Calculated properties

[SevenNet-l3i5 (machine-learned potential)] Rb5KO2Te (P4/mmm): Voigt–Reuss–Hill shear modulus = 6.09 GPa, Hill-averaged Young's modulus = 16.01 GPa, second-order elastic constant C11 = 24.49 GPa, second-order elastic constant C12 = 6.59 GPa, second-order elastic constant C13 = 10.20 GPa, second-order elastic constant C33 = 26.27 GPa
[MACE-MPA-0 (machine-learned potential)] PbGeSi6 (Cm): Voigt–Reuss–Hill shear modulus = 34.44 GPa, Hill-averaged Young's modulus = 89.17 GPa, Voigt-Reuss-Hill Poisson ratio ν_VRH = 0.295, longitudinal wave speed cL in a polycrystal = 5.393 km s⁻¹, shear sound speed (polycrystalline) = 2.910 km s⁻¹, Debye temperature from elastic wave velocities = 340.6 K
[PET-OMAD-S (machine-learned potential)] LaPdGaZn (R3m): Voigt–Reuss–Hill shear modulus = 19.67 GPa, Hill-averaged Young's modulus = 53.99 GPa, second-order elastic constant C11 = 143.3 GPa, second-order elastic constant C12 = 84.52 GPa, second-order elastic constant C13 = 53.92 GPa, second-order elastic constant C33 = 60.15 GPa
[MACE-MPA-0 (machine-learned potential)] LaScNi2 (Amm2): Voigt–Reuss–Hill shear modulus = 20.31 GPa, Hill-averaged Young's modulus = 55.40 GPa, Voigt-Reuss-Hill Poisson ratio ν_VRH = 0.364, longitudinal wave speed cL in a polycrystal = 3.876 km s⁻¹, shear sound speed (polycrystalline) = 1.792 km s⁻¹, Debye temperature from elastic wave velocities = 222.2 K
[rigid-ion Morse (force field)] zinc metasilicate (ZnSiO3) (R3c): Voigt–Reuss–Hill shear modulus = 74.83 GPa, Hill-averaged Young's modulus = 198.4 GPa, second-order elastic constant C11 = 406.2 GPa, second-order elastic constant C12 = 166.6 GPa, second-order elastic constant C13 = 73.11 GPa, second-order elastic constant C33 = 308.8 GPa
[DFT-LDA] Al4PAsSb2 (P-4m2): Voigt–Reuss–Hill shear modulus = 38.06 GPa, Hill-averaged Young's modulus = 95.99 GPa, second-order elastic constant C11 = 125.8 GPa, second-order elastic constant C12 = 26.57 GPa, second-order elastic constant C13 = 49.07 GPa
[GGA-PBEsol] Sn6SiO8 (F-43m): Voigt–Reuss–Hill shear modulus = 21.29 GPa, Hill-averaged Young's modulus = 54.71 GPa, second-order elastic constant C11 = 61.54 GPa, second-order elastic constant C12 = 32.87 GPa, second-order elastic constant C44 = 27.75 GPa
[MACE-MPA-0 (machine-learned potential)] GaAlNP (Pmn21): Voigt–Reuss–Hill shear modulus = 43.09 GPa, Hill-averaged Young's modulus = 110.9 GPa, Voigt-Reuss-Hill Poisson ratio ν_VRH = 0.287, empirically estimated Vickers hardness = 6.507 GPa, longitudinal wave speed cL in a polycrystal = 6.184 km s⁻¹, shear sound speed (polycrystalline) = 3.379 km s⁻¹
[PET-OMat-S (machine-learned potential)] SnCGeSi5 (Pmm2): Voigt–Reuss–Hill shear modulus = 48.54 GPa, Hill-averaged Young's modulus = 121.3 GPa, ω_max(Γ) of the simulation cell = 657.4 cm^-1, ΔE_mix vs. Pmm2 Sn2GeSi5 and Pmm2 C2GeSi5 = 140.4 meV/atom, Voigt-Reuss-Hill Poisson ratio ν_VRH = 0.250, empirically estimated Vickers hardness = 7.329 GPa
[rVV10] HfSnPtSe6 (Cm): Voigt–Reuss–Hill shear modulus = 18.81 GPa, Hill-averaged Young's modulus = 48.06 GPa, Voigt-Reuss-Hill Poisson ratio ν_VRH = 0.277, hole conductivity effective mass (directional harmonic mean) = 0.332 m0
[MACE-MPA-0 (machine-learned potential)] Ir2ZnGe (Fm-3m): Voigt–Reuss–Hill shear modulus = 42.56 GPa, Hill-averaged Young's modulus = 120.3 GPa, second-order elastic constant C11 = 259.1 GPa, second-order elastic constant C12 = 218.7 GPa, second-order elastic constant C44 = 69.77 GPa, Voigt-Reuss-Hill Poisson ratio ν_VRH = 0.414
[PET-OMat-S (machine-learned potential)] NbMo2 (Cmme): Voigt–Reuss–Hill shear modulus = 78.36 GPa, Hill-averaged Young's modulus = 210.0 GPa, Voigt-Reuss-Hill Poisson ratio ν_VRH = 0.340, longitudinal wave speed cL in a polycrystal = 5.833 km s⁻¹, shear sound speed (polycrystalline) = 2.870 km s⁻¹, Debye temperature from elastic wave velocities = 376.3 K